Calculated properties

Q: What does DFT-PBEsol give for a neutral Sb vacancy in Ga4SbAs3 (P3m1) (32-atom cell) (remark: doubtful)?
A: The net spin magnetisation per cell is 0.328 Bohr magnetons and the largest local magnetic moment (spin contribution) is 0.036 Bohr magnetons.